Simulation summary

At the rev-vdW-DF2 level, a stack of two antiparallel PtS₂ monolayers slipping from the AbC AcB to the AbC BaC stacking sequence (under a normal load of 8 GPa, stacking sequence read from the bottom, uppercase = anion) (remark: not checked against measurements; sensitive to the choice of valence shells) shows a barrier to relative in-plane translation of the layers of 82.65 meV per unit cell, a sliding barrier per area ΔE/A of 7.587 meV/Å^2 and an ideal interlayer shear strength of 1832 MPa.
At the r2SCAN level, the O_N–P_Si center in β-trisilicon tetranitride (net charge -2, on the nitrogen lattice site with 3 N–Si bonds of 1.73 Å) (remark: such values missed their lab check) shows a N 1s initial-state CLS (binding-energy scale, perfect-crystal reference) of one atom at a distance of 1.7 Å from the defect centre of -1.43 eV, a N 1s initial-state CLS (binding-energy scale, perfect-crystal reference) of one atom at a distance of 1.8 Å from the defect centre of -1.07 eV, a N 1s initial-state CLS (binding-energy scale, perfect-crystal reference) of one atom at a distance of 2.2 Å from the defect centre of -3.29 eV, an initial-state N 1s core-level binding-energy shift relative to the perfect crystal (single atom 3.2 Å from the defect center, lower value of the 2 inequivalent sites at that distance) of -1.22 eV, an initial-state N 1s core-level binding energy shift relative to the pristine crystal for an atom 3.2 Å from the defect center (higher value of 2 inequivalent site types at that distance) of -0.81 eV and a N 1s initial-state CLS (binding-energy scale, perfect-crystal reference) of one atom at a distance of 3.3 Å from the defect centre of -0.81 eV.